Simulation summary

formula, symmetry, case, method, remark, result
gas-phase dissociative ionization e⁻ + SbCl2(SMe) → SbCl2 + SMe⁺ (rearranged) + 2 e⁻, -, -, B2GP-PLYP-D3(BJ)//ωB97X-D3(BJ), not checked against measurements, thermodynamic threshold energy at 0 K 10.44 eV
Ta₄N₃, I4/mmm, "diffusion of interstitial carbon, on the way C takes a site of N and pushes that atom out", DFT (r2SCAN), not checked against measurements; a lower path may have been missed, diffusion barrier in the (001) plane without zero-point correction 4.25 eV; migration energy Em within the (001) plane including zero-point energy 4.23 eV
fluorine substituting for oxygen in amorphous indium gallium oxide with In:Ga = 1:5, -, mean over sites, HISS + transition-state theory with r²SCAN prefactors, a learned potential made the glass; not checked against measurements; a lower hop is often missed; one hop doesn't show how mobile it is, "log10 of the lowest-barrier hop rate per second, charge +1, F moving to another site, at 100 °C -7.6; log10 of the lowest-barrier hop rate per second, charge +1, F moving to another site, at 250 °C -1.7; log10 of the lowest-barrier hop rate per second, charge +1, F moving to another site, at 400 °C 1.5"
α-Al₂O₃, -, "lanthanum-on-aluminum substitution adjacent to a hafnium-on-aluminum substitution, in its lowest form at each charge", DFT (r2SCAN), its two charges lie on unlike sites or axes; not checked against measurements, "ε(0/-) − Ev 6.54 eV; dε(0/-1)/dP, referenced to the VBM 20 meV/GPa; shift per unit pressure of the (0/-1) trap depth measured from the conduction band edge, EC − ET 30 meV/GPa"
clean GaSb(110) surface, -, "etch step (*Sb)2(*SbH)GaBr → the surface without it + GaBr(g) (GaBr leaving; once the site has reacted with 1 HBr), 1.58 nm² cell", rev-vdW-DF2//r²SCAN+rVV10, not checked against measurements, reaction energy to the separated products 1.57 eV; energy change on desorption of the gaseous product 0.87 eV
"Y₂O₃(111) (bixbyite, fluorinated, bridging F at 3.1 nm⁻²)", -, "C atom (in CHO2; bonded to H and 2 O) of reacted HCOOH (split into CHO2 (on Y) and H (on O)), coverage 0.52 per nm²", r²SCAN on r²SCAN+rVV10 geometries, other products may be lower, Bader atomic charge q(C) in the electronic ground state 1.67 e
non-crystalline In–Ga–Zn oxide with [In]:[Ga]:[Zn] = 2:1:3, -, "O atom (neighbours Zn at 1.95 Å (which has 4 O), Zn at 1.98 Å (4 O), Zn at 1.98 Å (4 O), Zn at 2.04 Å (4 O)), defect-free, quenched sample 4, 1 eV broadening, energy scale calibrated to ZnO's measured peak", r²SCAN with a full core hole, such values missed their lab check; a learned potential made the glass, "O K-edge absorption onset at a cross section of 0.25 Mb 531.95 eV; O K-edge XAS intensity-weighted average energy (IWAE, 528–548 eV) 538.60 eV; E_peak (O K-edge XAS, peak 1 of 3) 533.7 eV; photon energy of O K-edge absorption peak 2 of 3 537.5 eV; energy of the 3rd of 3 absorption maxima at the oxygen K edge 543.9 eV"
"(CH₃)₃CN dissociation step Mo((CH₃)₃CN)2(N(CH₃)₂)2* → Mo((CH₃)₃CN)(N(CH₃)₂)2* + (CH₃)₃CN* on Mo(321), CH₃ precoverage 5.4 nm⁻²", -, 1.67 nm² cell, harmonic transition-state theory on r²SCAN+rVV10//rev-vdW-DF2, "the same calculation in rev-vdW-DF2 missed its lab check on clean surfaces' barriers; the barrier may be far too high, as the path may not begin at the reactant's lowest pose; the layer rearranges into a higher form than its reference, and a lower one may exist; the search may have missed a lower arrangement of the layer; no saddle was found on the path; may be too fast, as any rise to the separated fragments isn't counted", "log10 of the reactive sticking probability at 300 °C, assuming no blocking by the layer 0.0"
polar orthorhombic (Pca21) ZrO2 with Ce on 6.25% of the cation sites, -, "(001) film at +2% biaxial strain, one quasi-random Zr30Ce2O64 cell", r²SCAN+rVV10, -, average length of bonds to Ce 2.282 Å
non-crystalline In–Ga–Zn oxide with [In]:[Ga]:[Zn] = 1:3:6, -, "Ga atom (bonded to 4 O at 1.82 to 1.95 Å), defect-free, quenched sample 8", r²SCAN with semicore states, such values missed their lab check; a learned potential made the glass, gallium-71 quadrupolar coupling C_Q 21.6 MHz
initially clean asymmetric-dimer Si(100)-p(2×2) with Cl added to a coverage of 13.5 × 10¹⁴ atoms/cm², -, "recoil ejection of SiCl3 from the surface, kick along the outward normal to the group SiCl3 as a whole, which has 1 Si-Si bond to the surface and whose Si lies 1.88 Å below the highest atom, 1.18 nm² cell at 0 K", DFT (r2SCAN), -, length of its Si-Si bond to the surface (before the kick) 2.38 Å; mean d_Si-Cl within the group before the kick 2.03 Å; sum of Bader charges over the group's atoms prior to recoil 0.01 e
free-OH-terminated a-SiO₂ with 2.8 HCl/nm² adsorbed (rearranged structure), -, "reaction HCl(g) → HCl(surface, split or whole), 1.45 nm² cell", HSE06//r²SCAN+rVV10, "not checked against measurements; a rebuilt layer, which a real surface needn't reach; its edge-sharing tetrahedra may be unusually reactive; one patch of a glass that a learned potential made", mean energy change of the reaction on going from zero to this coverage -1.10 eV; mean energy change of the reaction on going from 1.4 nm⁻² to this coverage -0.44 eV
amorphous In-Ga oxide (In:Ga = 1:1), -, "In atom (bonded to 6 O; to 5 O without the defect; 2.53 Å from the defect) at interstitial H (charge -1; as a hydroxyl; nearest metals In at 2.5 Å, In at 2.5 Å, In at 2.6 Å, In at 2.8 Å and Ga at 3.0 Å)", DFT (r2SCAN), "such values missed their lab check, which had only other elements; a learned potential made the glass; metals trap two of the electrons, and in HSE06 such forms are almost never as stable as charge +1; includes a lasting rearrangement of the glass", indium-115 quadrupolar coupling C_Q 237 MHz; quadrupole asymmetry parameter η 0.72
aqueous cleavage of the Si-H bond of SiH2(CH3)-H (a cluster model of hydrogen-rich SiC or SiCO) by water, -, "3 further explicit waters, in pure water, direct path with no adduct", DLPNO-CCSD(T)/CBS//B3LYP-D4 plus ωB97M-V/SMD solvation, this method missed its lab check, "relative Gibbs energy of the pre-reactive complex (25 °C, separated reactants as zero) 19.5 kJ/mol; G(TS) − ΣG(isolated reactants) at 25 °C for Si–O formation and Si–H scission with transfer of 4 H 153.2 kJ/mol; product-complex free energy at 25 °C, referenced to the free reactants -49.1 kJ/mol"
third transition state in the aqueous cleavage of the Si-N bond of Si(OH)2F-NHSiH3 (a cluster model of silicon nitride) by HF2⁻ with NH4⁺, -, "3 further explicit waters, etchant at 1 mol/L, its parts already together, associative path; at this point: Si-N breaks", B3LYP-D4/C-PCM, -, internuclear distance of the scissile Si–N bond to the leaving group 2.391 Å; imaginary frequency (absolute value) 128 cm^-1
monoclinic HfO2, P21/c, "Mg on Hf's site next to a vacancy of O, on the O site with 4 Hf neighbours at a mean 2.20 Å, net spin 1 μB at charge -1 and 0 μB at charge -2, in a metastable form at charge -1", HISS + one-dimensional multiphonon theory with HSE06 coupling, "depends on where the coupling is taken; such values missed their lab check badly, and real capture can be far faster", "direct multiphonon-emission cross section for conduction-band electron capture at 300 K, q = -1 1.8e-18 cm²"
Si–H bond cleavage in SiH(OH)₂-H by F⁻ in aqueous solution, -, "3 further explicit waters, etchant at 1 mol/L, associative path", ωB97M-V/SMD//B3LYP-D4, this method missed its lab check, "electronic energy ΔE of the prereaction complex referenced to the free reactants -55.4 kJ/mol; TS1 electronic energy relative to the free reactants (Si-F bond forms) -26.4 kJ/mol; electronic energy of INT1 (adduct) relative to the isolated reactants -42.7 kJ/mol; second-step (Si–H bond scission) transition-state electronic energy relative to the reactants at infinite separation 9.6 kJ/mol; electronic energy change from the isolated reactants to the second intermediate (bond cleaved, center bearing a new group) -9.0 kJ/mol; electronic energy change from the separated reactants to transition state 3 (hydrogen transfer) -7.1 kJ/mol"
gas-phase reaction TaH₂Br₃ + H₂ → TaH₃Br₂ + HBr, -, -, transition-state theory with Eckart tunneling on ωB97M-V//ωB97X-D3(BJ), this method missed its lab check on rates, high-pressure-limit log₁₀(reaction efficiency per collision) at 100 °C -21.1; high-pressure-limit log₁₀(reaction efficiency per collision) at 200 °C -17.2; high-pressure-limit log₁₀(reaction efficiency per collision) at 300 °C -14.6; high-pressure-limit log₁₀(reaction efficiency per collision) at 400 °C -12.8
"hydroxylated In₂O₃ (bixbyite) (111), 3.4 bridging OH/nm^2", -, "reaction OH* + tBuOH → OtBu* + H2O (surface group's replacement), 1.78 nm² cell", r²SCAN+rVV10, not checked against measurements, binding energy before reaction (negative if bound) -1.36 eV
clean InAs(110) surface, -, "etch step *InBr + Br2(g) → *InBr-Br + Br (on 1 As), where Br is shared with In (Br2 splitting its Br-Br bond; once the site has reacted with 1 Br2), 1.57 nm² cell", ωB97M-V//r²SCAN+rVV10, not checked against measurements; other bonds change too; the product isn't quite the equation's, reaction energy from the separated reactants to the product -2.23 eV
monoclinic (P21/c) HfO2 with Ba on 3.12% of the cation sites and Mo on 3.12% of the cation sites, -, "stress-free, one quasi-random Hf30BaMoO64 cell", DFT (r2SCAN), -, "average clamped static dielectric constant 19.5; ε_min^S (static, smallest principal value) 15.8; intermediate principal static dielectric constant (strain-clamped) 20.5; largest principal low-frequency dielectric constant, clamped (fixed strain) 22.3"
monoclinic ZrO2, P21/c, "Ta on Zr's site next to Y on Zr's site, charge -1, spin 1/2, about C1 symmetry, nucleus: Y with 7 O at 2.18 to 2.37 Å, part of the defect, 3.34 Å from the atom with the most spin", DD-PBE0 on HSE06 geometries, hardly checked against measurements for such a metal; the isotropic part lacks core polarization, A_iso(⁸⁹Y) -1.10 MHz; axial component b of the ⁸⁹Y hyperfine tensor (where A∥ = a + 2b) -0.16 MHz
non-crystalline In–Ga–Zn oxide with [In]:[Ga]:[Zn] = 4:1:1, -, "Ga atom (bonded to 5 O at 1.83 to 2.08 Å), defect-free, quenched sample 5", r²SCAN with semicore states, such values missed their lab check; a learned potential made the glass, gallium-71 quadrupolar coupling C_Q 16.0 MHz
AlAs, F-43m, "in shear on (110) along [001], other stresses relaxed", DFT (r2SCAN), this method missed its lab check; the crystal gives way abruptly, ideal shear strength (ISS) taken as the first peak in true stress 16.0 GPa